First-principles data

According to r2SCAN, Zn5V4 (I4/mmm, tetragonal) has a modulus of rigidity of 59 GPa and a Young modulus of 150 GPa.
At the r²SCAN+rVV10 level, ErKTe2 (R-3m, rhombohedral) shows a modulus of rigidity of 21 GPa and a Young modulus of 53 GPa.
At the r2SCAN level, Pd3P (Pnma) shows a modulus of rigidity of 36 GPa and a Young modulus of 100 GPa.
According to r2SCAN, GaPt2Mg4Ge (P-4m2, tetragonal) has a modulus of rigidity of 34 GPa and a Young modulus of 92 GPa.
According to r2SCAN, Ga2GeTe (I-42d, tetragonal) has a modulus of rigidity of 33 GPa and a Young modulus of 83 GPa.
At the r2SCAN level, Sn2Sc6O (P-3m1, trigonal) shows a modulus of rigidity of 49 GPa and a Young modulus of 124 GPa.
According to r²SCAN+U, CrGaAg2O4 (P2/m, monoclinic) has a modulus of rigidity of 49 GPa and a Young modulus of 132 GPa.
At the r2SCAN level, 9R-BaSiO3 shows a modulus of rigidity of 95 GPa and a Young modulus of 236 GPa.
According to r2SCAN, PtKCs6 (C2/c, monoclinic) has a modulus of rigidity of 1 GPa and a Young modulus of 2 GPa.
At the r2SCAN level, Ti2La3N6 (I4/mmm, tetragonal) shows a modulus of rigidity of 78 GPa and a Young modulus of 201 GPa.
According to r2SCAN, Ti8C3N4 (R-3m, rhombohedral) has a modulus of rigidity of 181 GPa and a Young modulus of 439 GPa.
According to r2SCAN, beta-MnO2 (P42/mnm, tetragonal) has a modulus of rigidity of 119 GPa and a Young modulus of 308 GPa.